A neutral V interstitial in Ta4V2C3 (P3m1) (36-atom cell) was studied in mBEEF, where its density of states within about 0.4 eV of the Fermi level equals 0.417 states/eV per atom.
As substituting for S (site 3 of 4) in NbWS2Se2 (Cm) (1 in 8) was studied in r2SCAN, where its density of states within about 0.4 eV of the Fermi level equals 0.424 states/eV per atom.
Within MS0, the neutral point defect V(Zn) (next to 3 S and 1 Te) in ordered Hg₀.₂₅Zn₀.₇₅S₀.₂₅Te₀.₇₅ (P3m1) (pure-element reservoirs, 32-atom supercell) (remark: doubtful: it includes the strain energy of another functional's geometry) is found to have a defect formation energy of 1.72 eV.
the Ti₈C₂N (001) surface (C2/m) (13.4-Å-thick slab) was studied in PBEsol, where its surface energy equals 1.99 J/m².
the GeHfO₃ (112̄0) surface (R3m) (8.6-Å-thick slab) was studied in SevenNet-0 (machine-learned potential), where its surface energy equals 0.59 J/m².
Within r2SCAN-L, Y₃Mg₂Ca (P4/mmm) is found to have a density of states within about 0.2 eV of the Fermi level of 1.251 states/eV per atom.
Within r2SCAN+D3(BJ), NbW3 (P42/mmc) is found to have a density of states within about 0.4 eV of the Fermi level of 0.611 states/eV per atom.
Within PET-MAD-S 1.6 (machine-learned potential), the IrSr₃N₃ (0001) surface (P6₃/m) (5.2-Å-thick slab) is found to have a surface energy of 0.70 J/m².
The neutral point defect Ni(Si) in Ni₂BeSi (P4/mmm) (pure-element reservoirs, 32-atom supercell) was studied in r2SCAN+rVV10, where its defect formation energy equals 0.30 eV.
Within PBEsol, the (0001) surface of Pt2Te (P63/mmc) (13.0 Å film) is found to have a work function of 5.06 eV.
Within BEEF-vdW, InSc₂Y₃N₆ (C2) is found to have a calculated widest gap near the Fermi level of 0.877 eV and a calculated gap between filled and empty levels of 0.877 eV.
Within WC, YZrHCl (R3m) is found to have a density of states within about 0.2 eV of the Fermi level of 1.099 states/eV per atom and a mean Fermi velocity of 1.527 10⁵ m/s.
Within HISS, a sheet of GaSe2 (P-1) (1 layer) is found to have an electron affinity of 3.59 eV.
Within r2SCAN+rVV10, the point defect N(C) in CrTiC₂ (P6₃/mmc) (substituted fraction x = 1/16) is found to have a substitution energy of -1.43 eV.
Within r2SCAN, the point defect Cd(Al) in silver aluminum selenide (AgAlSe₂) (P4₂/m) (substituted fraction x = 1/8) is found to have a lattice constant a of 6.214 Å, a lattice constant c of 6.146 Å, a mean distance from the doped site to its 4 nearest neighbours of 2.683 Å and a change in volume per atom of -1.195 %.
Within r2SCAN, a neutral Ni vacancy (next to 6 Au and 6 Ni) in Ni7Au2 (P-31m) (27-atom cell) (remark: doubtful) is found to have a net spin moment of the cell of 15.16 μB.
Ni₄NbP₂ (P4₂/mnm) was studied in MACE-MPA-0 (machine-learned potential), where its elastic constant C44 equals 92.79 GPa, its Poisson's ratio (Hill average) equals 0.329, its longitudinal speed of sound in a polycrystal equals 6.242 km/s, its transverse speed of sound in a polycrystal equals 3.153 km/s and its elastic Debye temperature equals 461.1 K.
Within r2SCAN, La3Ni7Cu2 (C2/m) is found to have a density of states within about 0.4 eV of the Fermi level of 0.639 states/eV per atom.
Within EAM (force field), the Al₄Cu₅ (110) surface (I4/mmm) (11.1-Å-thick slab) is found to have a surface energy of 1.24 J/m².
Within r2SCAN, the SnCd₂S₂Se (112̄0) surface (P3m1) (9.9-Å-thick slab) is found to have a mean distance to the nearest neighbour of 2.590 Å, a distance between the film's outermost nuclei of 8.838 Å and a shortest distance between two atoms of 2.498 Å.
Within r2SCAN, BiIn₃Au₂Pd₁₀ (Pmmm) is found to have an energy of formation of -0.41 eV per atom.
Within LDA, ordered Zr₀.₅Ti₀.₅AuIn₂ (Cmmm) (remark: doubtful: it includes the strain energy of another functional's geometry) is found to have an energy of mixing from TiAuIn2 and ZrAuIn2 in the P4/mmm structure of 5.692 meV/atom.
The neutral point defect V(Si) (next to 4 Si) in a sheet of Si₂Se (in the selenium-rich limit, using a cell of 24 atoms) was studied in PET-OMat-S (machine-learned potential), where its defect formation energy equals 2.23 eV.
Al₃PdZr₂ (P6₃/mmc) was studied in PBEsol, where its volume equals 17.0 Å³ per atom.